atomic Cl adsorbed on Si(111), with one OH on each top Si atom, adsorbate surface density 0.87 × 10¹⁸ m⁻² / r²SCAN+rVV10 (remark: a self-trapped state could be lower; the gap nearly closes, so it's sensitive to the cell and method; an idealized termination) / change in vacuum level on adsorption 1.56 eV / adsorbate magnetic moment, Hirshfeld spin analysis, magnitude 0.00 Bohr magnetons